Computed values

## In4As3Sb (R3m, No. 160), (0001)-plane biaxial strain: -1%
r2SCAN results
remark: without LO-TO splitting
highest zone-center phonon: 222 cm-1